Calculated properties

rhombohedral BiSb3STe5 in R3m was studied in PBE+D3(BJ), where its E_form equals -0.17 eV/atom.